r2SCAN+rVV10 predicts that SrCa3Sb3 [No. 198] has a minimum Ca–Sb interatomic distance of 3.17 Å and a minimum Sr–Sb interatomic distance of 3.26 Å. r2SCAN with spin–orbit coupling predicts that Ba2Ca2Sb2Se [No. 139] has a spin splitting of the valence band of 0.00 meV, a coefficient α of the SOC-induced valence-band spin splitting of 0.00 eV Å, an energy separation of the spin-split conduction bands of 0.00 meV and a SOC-induced spin-splitting parameter α (conduction band) of 0.00 eV Å. r2SCAN+U+rVV10 gives Fe5(TeO3)6Cl2 [No. 1] a number of electrons in occupied 3p states per Cl atom of 5.6, a barycentre of the filled part of the Cl 3p band referenced to the valence band edge Ev of -2.69 eV, a number of electrons in occupied 2p states per O atom of 5.1 and a barycentre of the filled part of the O 2p band referenced to the valence band edge Ev of -4.29 eV. r2SCAN shifted to the HSE06 gap predicts that YCd2SbO6 [No. 146] has a direct optical absorption onset E_onset at 1 μm⁻¹ of 4.17 eV, a computed absorption edge offset above Eg of 0.67 eV, a direct optical absorption onset E_onset at 10 μm⁻¹ of 4.70 eV, a linear absorption coefficient (direct transitions, 589 nm) of 0.00 per μm and a η_max of an ideal 0.5 μm thick solar cell (direct transitions only) of 0.1 %. r2SCAN+rVV10 gives CmTeI [No. 59] a mean atomic volume of 39.7 Å3/atom. r2SCAN+rVV10 predicts that Rb2TlTeS [No. 11] has a total DOS at the Fermi energy calculated with SOC of 0.12 per eV per atom. DFT-r2SCAN gives CaLa3Au2 [No. 26] a DOS(EF) of 1.07 per eV per atom. DFT-r2SCAN gives Ca2AuAl [No. 38] a mean atomic volume of 26.8 Å3/atom. DFT-r2SCAN gives NdMnB4 [Pbam] a modulus of rigidity of 168 GPa, a modulus of elasticity in tension of 379 GPa, a Poisson's ratio σ of 0.13, a density of 6.40 g cm⁻³, an inverse volume compressibility of 167 GPa and a universal anisotropy of 0.17. DFT-r2SCAN predicts that Ti2Rh5GaB2 [No. 127] has an average Bader charge of Ti of 1.54 e, an average Bader charge of Rh of -0.67 e, an average Bader charge of Ga of 0.48 e and an average Bader charge of B of -0.09 e. r2SCAN+rVV10 gives Sr2InAs2 [No. 36] a number of electrons in occupied 5s states per In atom of 1.3, a centre of gravity of the occupied In 5s states with respect to the Fermi energy of -5.99 eV, a number of electrons in occupied 5p states per In atom of 2.0, a number of electrons in occupied 4s states per As atom of 1.7, a centre of gravity of the occupied As 4s states with respect to the Fermi energy of -10.89 eV and a number of electrons in occupied 4p states per As atom of 4.4. DFT-HSE06 predicts that C8H5Mn2NO8 [No. 2] has a computed electronic band gap of 2.29 eV.